Simulation summary

Sr1 Zn2 (10-10) (P63/mmc, no. 194), 10.0 Å thin film
functional: HSE06 hybrid DFT
workfunction: 2.44 eV

Bi1 Pd2 (10-10) (P-62m, no. 189), 20.0 Å thin film
functional: r²SCAN+SOC
workfunction: 4.38 eV

Zr2VSe6, neutral Zr-on-V antisite in a sheet, 36-atom cell
functional: r²SCAN+D3(BJ)-ATM
workfunction: 5.84 eV

As4 Ti1 Zr3 (11-20) (P3m1, no. 156), 9.3 Å thin film
functional: HSE06 hybrid DFT
workfunction: 3.96 eV

titanium(I) fluoride, fluorine-site oxygen in a sheet, 1 of 18 replaced
functional: HSE06 hybrid DFT
remark: doubtful
workfunction: 4.42 eV

Ag2 Au4 Ca1 (101) (I4/mmm, no. 139), 12.8 Å thin film
functional: DFT (PBEsol)
workfunction: 4.71 eV

SrMgNiGa (R3m), (11-20) surface, 4.2 Å film
functional: r2SCAN meta-GGA
workfunction: 3.27 eV

Rh3Ni4, (001) film, about 12 Å thick ({100} on the underlying cubic axes)
functional: DFT-LDA
remark: doubtful
workfunction: 5.57 eV